Computed values

- CsRbPtC2 (P3m1), (11-20) surface, 11.0 Å film: DFT-LDA (remark: doubtful: it includes the strain energy of another functional's geometry) surface energy γ 0.32 J m⁻²